DFT results

LiBaBiTe [I4/mmm], element: Bi / r2SCAN+rVV10 / electric field gradient Vzz at the Bi site -119.10 10²¹ V/m² / EFG asymmetry parameter η at Bi 0.24 / ²⁰⁹Bi nuclear quadrupole coupling constant (NQCC) 1215.3 MHz / highest ²⁰⁹Bi NQR frequency 201.6 MHz